Calculated properties

We ran HSE12 on Nb4CN3 (space group #10) and found that its volume per atom is 10.5 Å3/atom.

When TiSb2Rh9 (space group #164) is calculated with PET-OMAD-S (machine-learned potential), the lowest zone-center optical phonon frequency (negative if imaginary) is 77.74 1/cm.

We ran r²SCAN+D3(BJ) on In4S4TeSe (space group #44) and found that its mean clamped-ion dielectric constant is 4.965 and its polarization-averaged long-wavelength refractive index is 2.228.

We ran hybrid DFT (HSE06) on NaAgFeBr4 (space group #10) and found that its E_f is -1.10 eV/atom.

We ran DFT-LDA on AgHg2InSe4 (space group #121) (-1% biaxial strain in the (001) plane) and found that its strain energy is 0.772 meV per atom and its half-trace of the in-plane stress tensor (compression negative) is -0.411 GPa.

When Ta10MoW (space group #12) (-0.75% biaxial strain in the (001) plane) is calculated with TM, the density of electronic states g(E) within roughly 0.4 eV on either side of the Fermi level is 1.116 states/eV per atom.

When W3Al2Si4 (space group #5) is calculated with DFT (r2SCAN), the electron-phonon interaction constant lambda is 0.346 and the mean free path le of conduction electrons at 300 K is 6.079 nm.

When Zr2GaSi2 (space group #15) is calculated with DFT (r2SCAN), the density of electronic states g(E) within roughly 0.2 eV on either side of the Fermi level is 0.456 states/eV per atom.

When TaVGa (space group Imma) (+1% biaxial strain in the (100) plane) is calculated with hybrid DFT (HSE06), the density of electronic states g(E) within roughly 0.2 eV on either side of the Fermi level is 0.493 states/eV per atom, the strain energy is 3.687 meV per atom and the half-trace of the in-plane stress tensor (compression negative) is 3.742 GPa.

When TiZrV2N4 (space group P3m1) is calculated with hybrid DFT (HSE06), the volume per atom is 11.3 Å3/atom.

We ran PBEsol on HSE06 bands + SOC on InGa3N4 (space group #25) (at 16 GPa) and found that its one-third of the trace of the electron mobility tensor at 300 K is 1352 cm²/Vs and its isotropically averaged hole mobility (T = 300 K) is 70.47 cm²/Vs.

We ran rVV10 on Sn3CuO4 (space group #38) and found that its lowest zone-center optical phonon frequency (negative if imaginary) is 64.44 1/cm.

When Ba2CdC3N6 (space group C2/m) is calculated with DFT (PBEsol), the ρ is 4.090 g/cm^3, the mean nearest-neighbour distance is 1.585 Å, the lattice parameter a is 6.919 Å, the b lattice parameter is 11.96 Å, the unit-cell edge length c is 5.555 Å and the angle between the a and c axes of the conventional cell is 116.4 °.

When Ag4Ta2AsPO12 (space group #1) is calculated with SevenNet-l3i5 (machine-learned potential), the volume per atom is 14.9 Å3/atom.

When BiCuO4 (space group Cmmm) (+0.5% biaxial strain in the (001) plane) is calculated with HISS (remark: doubtful: it relaxed to a cell whose proportions differ from the given one's by over 8%), the calculated electronic band gap is 0.00 eV.

We ran DFT (PBEsol) on CaIn2O4 (space group #227) (-1.2% biaxial strain in the (001) plane) and found that its strain energy is 1.416 meV per atom and its half-trace of the in-plane stress tensor (compression negative) is -1.352 GPa.